Calculated properties

At the MS0 level, Zr$_2$AuB$_2$ (Cmmm) (using the Ti$_2$AuB$_2$ cell parameters) shows a density of states within about 0.2 eV of the Fermi level of 0.323 states/eV per atom.

At the r2SCAN+rVV10 level, CuSiSO$_2$ (Pmc2$_1$) (at 2 GPa) shows a density of states within about 0.2 eV of the Fermi level of 0.294 states/eV per atom and a spin polarisation near the Fermi level of -72.37 %.

At the PBEsol+SOC level, CoNiZnGe (I-4m2) shows a density of states within about 0.2 eV of the Fermi level of 0.590 states/eV per atom.

At the r2SCAN+D3(BJ)-ATM level, Ca$_2$RhAuN (P4/mmm) shows a density of states within about 0.2 eV of the Fermi level of 0.367 states/eV per atom.

According to OFR2, ZrTaGaC (P-3m1) has a density of states within about 0.2 eV of the Fermi level of 0.297 states/eV per atom.

According to r2SCAN+SOC, TiCo$_3$B (Pm-3m) (remark: doubtful: the average over energy may be far from the value at the Fermi level itself, and can even change the other way) has a density of states within about 0.2 eV of the Fermi level of 0.309 states/eV per atom.

At the WC level, Au (Fm-3m) shows a density of states within about 0.2 eV of the Fermi level of 0.291 states/eV per atom and a mean Fermi velocity of 13.20 10⁵ m/s.

At the DFT-LDA level, KCoTe$_2$ (R3m) (using the KCoSe$_2$ cell parameters) shows a density of states within about 0.2 eV of the Fermi level of 0.440 states/eV per atom and a mean Fermi velocity of 2.485 10⁵ m/s.

At the r²SCAN level, Au4CuSi (Cmmm) shows a density of states within about 0.2 eV of the Fermi level of 0.289 states/eV per atom, a Drude plasma energy (mean over directions) of 7.495 eV and a resistivity times mean free path, ρλ (mean over directions) of 9.493 10⁻¹⁶ Ω m².

According to HSEsol, Ag$_4$CuIn (P3m1) has a density of states within about 0.2 eV of the Fermi level of 0.215 states/eV per atom.

At the BEEF-vdW level, PbRuF$_6$ (R-3) shows a density of states within about 0.2 eV of the Fermi level of 0.706 states/eV per atom, a spin polarisation near the Fermi level of -100 % and a largest spin moment on one atom of 1.542 μB.

According to HSEsol, 1T-ZrTe$_2$ (uniaxial strain ε = +1% along [11-20]) has a density of states within about 0.2 eV of the Fermi level of 0.142 states/eV per atom.